DFT results

Y6SnAs2Te3 in C2/m, 119Sn Mössbauer spectrum; r2SCAN+rVV10; tin isomer shift referenced to SnO$_{2}$ or CaSnO$_{3}$: 1.88 mm/s; Mössbauer quadrupole splitting of tin: -0.11 mm/s; EFG V$_{zz}$ (Sn): 1.32 ×10²¹ V/m²; tin electric field gradient (EFG) asymmetry parameter: 0.11
Sr2Rh5Sn4 in Fmmm, 119Sn Mössbauer spectrum; r2SCAN; tin isomer shift referenced to SnO$_{2}$ or CaSnO$_{3}$: 1.76 mm/s; Mössbauer quadrupole splitting of tin: 1.58 mm/s; EFG V$_{zz}$ (Sn): -17.9 ×10²¹ V/m²; tin electric field gradient (EFG) asymmetry parameter: 0.62
Nb$_{14}$InSn in No. 65, 119Sn Mössbauer spectroscopy; r2SCAN; tin isomer shift referenced to SnO$_{2}$ or CaSnO$_{3}$: 1.49 mm/s; Mössbauer quadrupole splitting of tin: 0.34 mm/s; EFG V$_{zz}$ (Sn): -3.98 ×10²¹ V/m²; tin electric field gradient (EFG) asymmetry parameter: 0.32
La$_{3}$IrSn$_{3}$Ge$_{2}$ in No. 189, 119Sn Mössbauer spectroscopy; r2SCAN; tin isomer shift referenced to SnO$_{2}$ or CaSnO$_{3}$: 2.05 mm/s; Mössbauer quadrupole splitting of tin: 1.04 mm/s; EFG V$_{zz}$ (Sn): -12.5 ×10²¹ V/m²; tin electric field gradient (EFG) asymmetry parameter: 0.25
La$_{2}$GaSn in No. 11, 119Sn Mössbauer spectroscopy; r2SCAN; tin isomer shift referenced to SnO$_{2}$ or CaSnO$_{3}$: 1.87 mm/s; Mössbauer quadrupole splitting of tin: 0.93 mm/s; EFG V$_{zz}$ (Sn): -9.97 ×10²¹ V/m²; tin electric field gradient (EFG) asymmetry parameter: 0.89
Tl$_{3}$In$_{3}$SnI$_{8}$ in No. 166, 119Sn Mössbauer spectroscopy; r2SCAN+rVV10; tin isomer shift referenced to SnO$_{2}$ or CaSnO$_{3}$: 4.07 mm/s; Mössbauer quadrupole splitting of tin: 0.00 mm/s; EFG V$_{zz}$ (Sn): 0.055 ×10²¹ V/m²; tin electric field gradient (EFG) asymmetry parameter: 0.00
Tb$_{2}$Ni$_{2}$Sn in No. 127, 119Sn Mössbauer spectroscopy; r2SCAN; tin isomer shift referenced to SnO$_{2}$ or CaSnO$_{3}$: 1.76 mm/s; Mössbauer quadrupole splitting of tin: -0.80 mm/s; EFG V$_{zz}$ (Sn): 9.71 ×10²¹ V/m²; tin electric field gradient (EFG) asymmetry parameter: 0.00
Y5Ru2Sn in I4/mcm, 119Sn Mössbauer spectrum; r2SCAN; tin isomer shift referenced to SnO$_{2}$ or CaSnO$_{3}$: 1.81 mm/s; Mössbauer quadrupole splitting of tin: 0.07 mm/s; EFG V$_{zz}$ (Sn): -0.79 ×10²¹ V/m²; tin electric field gradient (EFG) asymmetry parameter: 0.00